First-principles data

PBEsol gives La5Ag2Sn (space group I4/mcm) a density of states within about 0.4 eV of the Fermi energy of 1.335 states/eV per atom.

r2SCAN+SOC gives Na substituting for Sr in SrHgSn (space group Cmc21) (1 in 8) a density of states within about 0.4 eV of the Fermi energy of 0.172 states/eV per atom.

MS-B86bl gives neutral Al on the Zr site in hexagonal Sc$_2$ZrAl$_6$ (space group #191) (simulation box of 54 atoms) a density of states within about 0.4 eV of the Fermi energy of 0.351 states/eV per atom.

HISS gives a neutral vacant Si site in tetragonal SrRh$_2$SiAs (space group #107) (simulation box of 25 atoms) a density of states within about 0.4 eV of the Fermi energy of 0.273 states/eV per atom.

r2SCAN+rVV10 gives a neutral vacant Zn site in cubic MnNi$_2$Zn (space group #225) (simulation box of 32 atoms) a density of states within about 0.4 eV of the Fermi energy of 0.315 states/eV per atom, a spin polarization near E$_F$ of 10.47 %, a cell spin magnetic moment of 38.68 Bohr magnetons and a largest atomic spin magnetic moment of 3.747 Bohr magnetons.

r2SCAN+rVV10 gives a neutral Ni vacancy (site 3 of 5) in Co3Ni5 (space group Pmm2) (32-atom cell) a density of states within about 0.4 eV of the Fermi energy of 1.017 states/eV per atom, a spin polarization near E$_F$ of -72.93 %, a cell spin magnetic moment of 36.52 Bohr magnetons and a largest atomic spin magnetic moment of 2.036 Bohr magnetons.

LDA gives a Bi-on-Se substitution (next to 1 Sn and 2 Ta) in monoclinic VSn$_2$TaSe$_8$ (space group #10) (substitution level 1/16) a density of states within about 0.4 eV of the Fermi energy of 0.455 states/eV per atom, a spin polarization near E$_F$ of 32.43 %, a cell spin magnetic moment of 2.309 Bohr magnetons and a largest atomic spin magnetic moment of 1.277 Bohr magnetons.

r2SCAN+SOC gives a neutral vacant As site (next to 2 Mo, 1 P and 1 W) in monoclinic ordered W$_{0.5}$Mo$_{0.5}$P$_{1.25}$As$_{0.75}$ (space group #8) (simulation box of 36 atoms) a density of states within about 0.4 eV of the Fermi energy of 0.331 states/eV per atom.

AM05 predicts that TiMo3N4 (space group P3m1) has a density of states within about 0.4 eV of the Fermi energy of 0.417 states/eV per atom.

r2SCAN gives Ta5GaB2 (space group Fmmm) a density of states within about 0.4 eV of the Fermi energy of 0.426 states/eV per atom.

PBEsol gives tetragonal Sr$_2$Pt$_4$Zn$_3$Al (space group #115) a density of states within about 0.4 eV of the Fermi energy of 0.347 states/eV per atom.

BEEF-vdW predicts that a neutral vacant Nb site (site 1 of 4) in orthorhombic TaNb$_7$N$_5$ (space group #38) (simulation box of 26 atoms) has a density of states within about 0.4 eV of the Fermi energy of 0.529 states/eV per atom.